First-principles data

Hf<sub>5</sub>Te<sub>4</sub>(110) [I4/m] contact on Ca<sub>2</sub>Ge(001) [Pnma] by r2SCAN+rVV10 with HSE06 band edges (remark: this method failed a lab check: a barrier's change between two metals on one substrate) → electron injection barrier 0.691 eV, hole injection barrier 0.00335 eV
KNdS<sub>2</sub>(10-11) [R-3m] on top of Si(110) [Fd-3m], coincidence cell 3 by r2SCAN+rVV10 with HSE06 band edges (remark: 4f levels left out) → hole barrier from KNdS<sub>2</sub> into Si -1.76 eV, electron barrier from Si into KNdS<sub>2</sub> 0.200 eV
bilayer BiTeI by r2SCAN+rVV10 → interlayer separation energy 0.226 J/m2, interfacial shear stiffness 10.7 GPa/nm, interlayer gap d<sub>gap</sub> (nucleus to nucleus) 3.27 angstrom
YSi<sub>2</sub>(10-10) [P6/mmm]/La<sub>2</sub>SiO<sub>5</sub>(10-1) [P2<sub>1</sub>/c] junction by r2SCAN+rVV10 → shortest film–substrate distance 1.70 angstrom, interface dipole Δ 1.72 eV
Cu<sub>2</sub>CdSnS<sub>4</sub>(103) [I-42m]/CuInSe<sub>2</sub>(103) [I-42d] junction by r2SCAN+rVV10 → work of interfacial separation 1.27 J/m2, shortest film–substrate distance 2.41 angstrom, interface dipole Δ -0.312 eV
InGaP<sub>2</sub>(100) [P-4m2] [zincblende (110)] on top of Ba<sub>2</sub>ZrO<sub>4</sub>(001) [I4/mmm] by r2SCAN+rVV10 with HSE06 band edges → hole barrier from InGaP<sub>2</sub> into Ba<sub>2</sub>ZrO<sub>4</sub> 1.54 eV, electron barrier from Ba<sub>2</sub>ZrO<sub>4</sub> into InGaP<sub>2</sub> -1.29 eV
Na(110) [Im-3m]/Fe<sub>3</sub>C(010) [Pnma] junction by r2SCAN+rVV10 → work of interfacial separation 1.28 J/m2, shortest film–substrate distance 2.56 angstrom, ΔΦ (Na relative to Fe<sub>3</sub>C) -1.27 eV
Na<sub>2</sub>O(110) [Fm-3m] on top of Si(110) [Fd-3m], coincidence cell 4 by r2SCAN+rVV10 with HSE06 band edges → hole barrier from Na<sub>2</sub>O into Si -3.29 eV, electron barrier from Si into Na<sub>2</sub>O -0.809 eV
Pm-3m NdZn(111) on R-3m Sr2NBr(10-14) by r2SCAN+rVV10 → shortest film–substrate distance 2.05 angstrom, interface dipole Δ 1.94 eV
TiAl(001) [P4/mmm]/RbCl(100) [Fm-3m] junction, coincidence cell 2 by r2SCAN+rVV10 (remark: this method failed a lab check: work of separation) → work of interfacial separation 0.444 J/m2
AlAs(100) [F-43m] on top of ZnIn<sub>2</sub>Te<sub>4</sub>(100) [I-4] by r2SCAN+rVV10 with HSE06 band edges → hole barrier from AlAs into ZnIn<sub>2</sub>Te<sub>4</sub> -0.208 eV, electron barrier from ZnIn<sub>2</sub>Te<sub>4</sub> into AlAs 0.326 eV
I41/amd Sn(100) on Cmc21 Si2N2O(100) by r2SCAN+rVV10 with HSE06 band edges (remark: this method failed a lab check: a barrier's change between two metals on one substrate) → electron injection barrier 3.72 eV, hole injection barrier 2.93 eV
BaF<sub>2</sub>(110) [Fm-3m] on top of MoTe<sub>2</sub>(0001) [P6<sub>3</sub>/mmc] by r2SCAN+rVV10 with HSE06 band edges → hole barrier from BaF<sub>2</sub> into MoTe<sub>2</sub> -3.38 eV, electron barrier from MoTe<sub>2</sub> into BaF<sub>2</sub> 4.24 eV
Ir<sub>2</sub>Si(010) [Pnma]/AlN(11-20) [P6<sub>3</sub>mc] junction by r2SCAN+rVV10 (remark: this method failed a lab check: work of separation) → work of interfacial separation 2.66 J/m2
Li<sub>2</sub>S(110) [Fm-3m]/CuGaSe<sub>2</sub>(110) [I-42d] junction by r2SCAN+rVV10 → work of interfacial separation 1.07 J/m2, shortest film–substrate distance 2.31 angstrom, interface dipole Δ -1.31 eV
Pd(100) [Fm-3m] contact on LaSF(101) [P4/nmm], coincidence cell 3 by r2SCAN+rVV10 with HSE06 band edges (remark: this method failed a lab check: a barrier's change between two metals on one substrate) → electron injection barrier 0.319 eV, hole injection barrier 2.03 eV